First-principles data

a freestanding (111)-oriented film of R3-phase HfO2 (5 cation layers thick) (indexed on a 5.1 × 5.1 × 5.1 Å cell, with 2 × (O replaced by NH) on each face per 44 Å² cell, faces named by its polarization as cut) was studied in r²SCAN+rVV10 (remark: not checked against measurements; the film left that phase as it relaxed, and what it became depends on the search), where its avg. NH–cation bond length (CN 3, positive polar face) equals 2.31 Å, its mean Bader charge on NH bonded to 3 cations at the positive polar face equals -1.24 e, its mean bond distance from O to its 3 nearest-neighbor cations at the surface the polarization points toward equals 2.18 Å, its average Bader charge of 3-fold coordinated O on the positive polar surface equals -1.35 e, its mean bond distance from O to its 4 nearest-neighbor cations at the surface the polarization points toward equals 2.19 Å and its average Bader charge of 4-fold coordinated O on the positive polar surface equals -1.34 e.